First-principles data

Q: What does PBE give for orthorhombic SrMgH$_4$ in Cmc2$_1$ (4 GPa) (remark: without LO-TO splitting)?
A: The highest Γ-point phonon frequency is 1497 cm^-1.

Task: estimate the PBE result for MgHfSi2O7 in C2 (+1.2% biaxial strain in the (010) plane).
Answer: a 6.658 Å, lattice parameter b 8.425 Å, unit cell dimension c 4.818 Å, density 4.692 g/cc, mean NN distance 1.722 Å and shortest bond length from Hf to its first coordination sphere 2.046 Å

Task: estimate the r²SCAN result for B2PN in P-4m2.
Answer: mean atomic volume 9 Å³ per atom

Task: estimate the LAK result for trigonal InCu$_2$ in P$\bar{3}$m1 (with the lattice vectors of AgCu$_2$).
Answer: electronic DOS in a window of about ±0.2 eV centered on the Fermi energy 0.283 states/eV per atom

Q: What does PET-OMat-S (machine-learned potential) give for CsB2C6 in Amm2 (+0.8% uniaxial strain along [010])?
A: The strain energy is 1.087 meV/atom and the longitudinal stress in uniaxial tension (+) or compression (−) is 2.810 GPa.

Q: What does MS2 give for a free-standing 2D crystal of CdPbO$_2$ (in-plane ε$_{xx}$ = ε$_{yy}$ = +2%) (remark: doubtful)?
A: The electron affinity is 2.4 eV.

Q: What does revPBE give for hexagonal CuCd$_4$As$_3$ in P$\bar{6}$m2?
A: The mean atomic volume is 24 Å³ per atom.

Q: What does LDA give for orthorhombic NbVP$_2$ in Imm2 (biaxially strained by -4.5% in the (001) plane)?
A: The electronic DOS in a window of about ±0.2 eV centered on the Fermi energy is 0.334 states/eV per atom and the average band velocity magnitude at E$_F$ is 2.711 10⁵ m/s.

Task: estimate the vdW-DF result for tetragonal ordered Hf$_{0.5}$Zr$_{0.5}$O$_2$ in P$\bar{4}$m2 (3 GPa) (remark: without LO-TO splitting).
Answer: highest Γ-point phonon frequency 643 cm^-1

Q: What does vdW-DF-cx give for cubic perovskite PbGeO$_3$ (+1% uniaxial strain parallel to [001])?
A: The calculated band gap is 0.0 eV.
In the lab, PbGeO3 (phase not stated) shows an optical gap of 3.94 eV (powder, nanostructure, flower-like microstructures of nanorods 100-300 nm wide, optical absorption edge).

Task: estimate the PET-OMat-S (machine-learned potential) result for GaAlNSb in R3m (remark: doubtful: it includes the strain energy of another functional's geometry).
Answer: heat of formation -0.1 eV per atom

Q: What does r²SCAN give for rhombohedral ScTaO$_2$S$_2$ in R$\bar{3}$m (remark: doubtful: it includes the strain energy of another functional's geometry)?
A: The heat of formation is -1.9 eV per atom.

Task: estimate the PBEsol result for trigonal CuIn in P3m1.
Answer: electronic DOS in a window of about ±0.2 eV centered on the Fermi energy 0.366 states/eV per atom and average band velocity magnitude at E$_F$ 8.921 10⁵ m/s

Q: What does SevenNet-0+D3(BJ) (machine-learned potential) give for orthorhombic BC$_2$N in Pmm2 (biaxially strained by -2.25% in the (100) plane)?
A: The strain energy is 16.64 meV/atom and the half-trace of the in-plane stress tensor (compression negative) is -21.13 GPa.

Task: estimate the HSE06@PBE result for β-Si$_3$N$_4$ (7.5 GPa).
Answer: calculated band gap 5.9 eV
Experiment gives Si3N4 (amorphous) at ambient pressure a band gap of 5.0 eV (approximate value).

Task: estimate the PBEsol result for monoclinic ordered Ga$_{0.5}$Al$_{0.5}$P in Cm (Cm ordering, 50% unlike pairs).
Answer: heat of formation -0.5 eV per atom